Calculated properties

TiPd2Zn3 (P4mm) | MACE-MPA-0 (machine-learned potential) | volume: 15.0 Å³ per atom
F2O4SSeTl2 (Pm, #6) | r2SCAN | volume: 19.3 Å³ per atom
Al9Co4Ni2 (R3, #146) | r2SCAN | volume: 13.4 Å³ per atom
AsSbSnZn (I212121, #24) | LDA | volume: 27.4 Å³ per atom
BaSnO2 (Pmmn) | r2SCAN | volume: 24.4 Å³ per atom
Ni6TiSi4 (P-6m2) | MACE-MPA-0 (machine-learned potential) | volume: 12.0 Å³ per atom
AgAu2Cd2MgY3 (Amm2, #38) | r2SCAN | volume: 22.6 Å³ per atom
Cu3MoO12W3Y (R-3, #148) | PBEsol | volume: 10.7 Å³ per atom